Computed values

Within ωB97X-D3(BJ), the product complex of the gas-phase abstraction Pt(CH3)3Cp + O → Pt(CH2)(CH3)2Cp + OH (triplet) is found to have a ΔS(298 K, 1 bar) relative to separated reactants of -113.1 J/(mol K), a q_Hirshfeld (first reactant fragment) of 0.20 e and an excess of spin-up over spin-down electrons on the first reactant's atoms of 1.02.
Within ωB97X-D3(BJ), the reactant complex of the gas-phase protolysis HfI4 + HN(CH3)2 → Hf(N(CH3)2)I3 + HI (singlet) is found to have a ΔS(298 K, 1 bar) relative to separated reactants of -161.8 J/(mol K) and a q_Hirshfeld (first reactant fragment) of -0.19 e.
Within ωB97X-D3(BJ), an intermediate in the gas-phase ligand metathesis HfI₄ + Ga(CH₃)₃ → Hf(CH₃)I₃ + Ga(CH₃)₂I (singlet, with both the old and the new bonds, off the path) is found to have a ΔS(298 K, 1 bar) relative to separated reactants of -189.2 J/(mol K), a r_Hf–Ga (extra reactant–reactant bond) of 2.79 Å, an order of the additional hafnium-gallium bond between the two reacting species from Mayer analysis of 0.19, a r_Hf–C (extra reactant–reactant bond) of 2.66 Å, an order of the additional hafnium-carbon bond between the two reacting species from Mayer analysis of 0.34 and a q_Hirshfeld (first reactant fragment) of -0.10 e.
Within ωB97X-D3(BJ), the pre-reactive complex for gas-phase ligand exchange between RuCl₂(CO)₃ and SiH₃N(CH₃)₂ to give Ru(N(CH₃)₂)Cl(CO)₃ and SiH₃Cl (singlet) is found to have a ΔS(298 K, 1 bar) relative to separated reactants of -214.5 J/(mol K) and a q_Hirshfeld (first reactant fragment) of -0.11 e.
the reactant complex of the gas-phase insertion MoHCp(CO)3 + SiCl2 → Mo(SiHCl2)Cp(CO)3 (singlet) was studied in ωB97X-D3(BJ), where its ΔS(298 K, 1 bar) relative to separated reactants equals -170.8 J/(mol K) and its q_Hirshfeld (first reactant fragment) equals 0.19 e.
the reactant complex of the gas-phase ligand exchange Ir(cod)Cp + AlH3 → IrH(cod) + AlH2Cp (singlet; cod: 1,5-cyclooctadiene) was studied in ωB97X-D3(BJ), where its ΔS(298 K, 1 bar) relative to separated reactants equals -167.8 J/(mol K), its r_Ir–Al (extra reactant–reactant bond) equals 2.74 Å, its order of the additional iridium-aluminum bond between the two reacting species from Mayer analysis equals 0.37 and its q_Hirshfeld (first reactant fragment) equals 0.39 e.
Within ωB97X-D3(BJ), the product complex of the gas-phase ligand exchange WO(CH3)3F + Al(CH3)3 → WO(CH3)4 + Al(CH3)2F (singlet) is found to have a ΔS(298 K, 1 bar) relative to separated reactants of -218.6 J/(mol K), a r_O–Al (extra reactant–reactant bond) of 1.87 Å, an order of the additional oxygen-aluminum bond between the two reacting species from Mayer analysis of 0.66 and a q_Hirshfeld (first reactant fragment) of -0.01 e.
Within ωB97X-D3(BJ) (ωB97X-V for some structures), the pre-reactive complex for the protonolysis reaction RuOF₄ + H₂O₂ → RuO(OOH)F₃ + HF in the gas phase (singlet) is found to have a ΔS(298 K, 1 bar) relative to separated reactants of -150.3 J/(mol K).
an intermediate in the gas-phase ligand metathesis IrH₃F₃ + SiH₄ → IrH₄F₂ + SiH₃F (quartet, whose only reacting bonds are the old Ir-F and the new Si-F) was studied in ωB97X-D3(BJ) (remark: a species has a lower, rearranged form; a species is a high-lying quartet, not what would really form), where its ΔS(298 K, 1 bar) relative to separated reactants equals -74.9 J/(mol K).
the reactant complex of the gas-phase ligand exchange Ir(Me-amd)(CO)2 + AlCl3 → IrCl(CO)2 + Al(Me-amd)Cl2 (singlet; Me-amd: N,N'-dimethylacetamidinate) was studied in ωB97X-D3(BJ), where its ΔS(298 K, 1 bar) relative to separated reactants equals -195.1 J/(mol K) and its q_Hirshfeld (first reactant fragment) equals 0.37 e.
the reactant complex of the gas-phase protolysis ScCp2Cl + CH3CH2OH → Sc(CH3CH2O)Cp2 + HCl (singlet) was studied in ωB97X-D3(BJ), where its ΔS(298 K, 1 bar) relative to separated reactants equals -186.1 J/(mol K) and its q_Hirshfeld (first reactant fragment) equals -0.19 e.
Within ωB97X-D3(BJ), the reactant complex of the gas-phase ligand exchange Rh(Me-amd)(CO)2 + Al(CH3)3 → Rh(CH3)(CO)2 + Al(Me-amd)(CH3)2 (singlet; Me-amd: N,N'-dimethylacetamidinate) is found to have a ΔS(298 K, 1 bar) relative to separated reactants of -197.1 J/(mol K) and a q_Hirshfeld (first reactant fragment) of 0.37 e.